Simulation summary

Within rev-vdW-DF2, SiHCl2 adsorbed on Si-terminated ZrSi2(021) (axes c < a < b) (remark: this method missed its lab check) is found to have a formation energy referenced to gas-phase HCl, SiH4 and H2 of -2.72 eV. Within HSE06, one N atom replacing one O atom in amorphous In-Ga-Zn oxide (In:Ga:Zn atomic ratio 2:1:1) (at an O site originally bonded to Zn at 1.94 Å, In at 2.12 Å, In at 2.14 Å, In at 2.19 Å, Fermi level at the conduction band minimum, against ½N2 and ½O2) (remark: a learned potential made the glass; not checked against measurements, and a related check on crystals missed; one site in one model) is found to have a formation energy at charge +1 of 5.69 eV and a formation energy at charge -1 of 3.94 eV.